compound, case, theory, remark, result
amorphous oxide with a metal composition of In:Ga:Zn = 3:1:2, "O atom (bonded to 4 In at 2.07 to 2.54 Å), defect-free, quenched sample 2", r2SCAN meta-GGA, such values missed their lab check; a learned potential made the glass, ¹⁷O C_Q 3.19 MHz; EFG asymmetry parameter η 0.71
amorphous oxide with a metal composition of In:Ga:Zn = 5:1:6, "O atom (bonded to 1 In and 3 Zn; 3.11 Å from the defect) at an O vacancy (charge 0; the missing O was bonded to 2 In and 2 Zn; nearest metals Zn at 2.1 Å, In at 2.3 Å, Zn at 2.3 Å, In at 2.5 Å and Zn at 2.9 Å)", LAK on r2SCAN geometries, such values missed their lab check; a learned potential made the glass; it may ionize in a larger cell, ¹⁷O C_Q 1.81 MHz
amorphous InGaZnO4 (cooled at 270 K/ps), "O atom (bonded to 2 Ga and 2 Zn; 3.09 Å from the defect) at an O vacancy holding one H (charge -1; as H on metal; the missing O was bonded to 2 In and 2 Zn; nearest metals Zn at 1.7 Å, Zn at 1.9 Å, In at 2.7 Å, In at 2.7 Å and Ga at 3.2 Å)", r2SCAN meta-GGA, "such values missed their lab check; a learned potential made the glass; metals trap two of the electrons, and in HSE06 such forms are almost never as stable as charge +1; includes a lasting rearrangement of the glass", ¹⁷O C_Q -2.54 MHz; EFG asymmetry parameter η 0.53
amorphous oxide with a metal composition of In:Ga:Zn = 2:1:1, "O atom (bonded to 3 In and 1 Zn; 2.79 Å from the defect) at interstitial H (charge +1; as a hydroxyl; nearest metals Zn at 2.4 Å, In at 2.6 Å, Zn at 2.6 Å, Ga at 2.7 Å and In at 2.8 Å)", HSE06 on r2SCAN geometries, such values missed their lab check; a learned potential made the glass; includes a lasting rearrangement of the glass, ¹⁷O C_Q 1.55 MHz
a-In-Ga-O (cation ratio In:Ga = 1:1), "O atom (bonded to 2 In and 1 Ga at 1.88 to 2.15 Å), defect-free, quenched sample 2", LAK on r2SCAN geometries, such values missed their lab check; a learned potential made the glass, ¹⁷O C_Q 4.90 MHz
amorphous In2O3, "O atom (bonded to 3 In; 2.04 Å from the defect) at interstitial H (charge +1; as a hydroxyl; nearest metals In at 2.6 Å, In at 2.6 Å, In at 2.6 Å, In at 3.1 Å and In at 3.5 Å)", HSE06 on r2SCAN geometries, such values missed their lab check; a learned potential made the glass, ¹⁷O C_Q 5.21 MHz
amorphous oxide with a metal composition of In:Ga:Zn = 10:1:1, "O atom (neighbours In at 2.08 Å (which has 5 O), In at 2.14 Å (5 O), In at 2.20 Å (6 O); 2.54 Å from the defect) at interstitial H (charge -1; as H on metal; nearest metals In at 1.9 Å, In at 1.9 Å, In at 2.4 Å, Zn at 2.7 Å and In at 3.0 Å)", HSE06 on r2SCAN geometries, such values missed their lab check; a learned potential made the glass; usually not the lowest form at this charge, ¹⁷O C_Q 5.41 MHz; EFG asymmetry parameter η 0.08
a-In-Zn-O (cation ratio In:Zn = 1:1), "O atom (bonded to 1 In and 3 Zn; 3.23 Å from the defect) at an O vacancy holding one H (charge -1; as H on metal; the missing O was bonded to 3 In and 1 Zn; nearest metals In at 1.7 Å, In at 2.3 Å, In at 2.5 Å, In at 2.5 Å and Zn at 3.5 Å)", LAK on r2SCAN geometries, "such values missed their lab check; a learned potential made the glass; it may ionize in a larger cell; metals trap two of the electrons, and in HSE06 such forms are almost never as stable as charge +1", ¹⁷O C_Q 2.97 MHz